Calculated properties

Within r2SCAN+rVV10, PrAlO3 (4H) (space group P31c, zero stress) (remark: not checked against measurements; the 4H hexagonal cell's phonons weren't tested) is found to have an avg. bond distance for Pr of 2.622 Å, an effective coordination number (ECoN) of Pr of 10.1, an avg. bond distance for Al of 1.883 Å and an effective coordination number (ECoN) of Al of 5.9.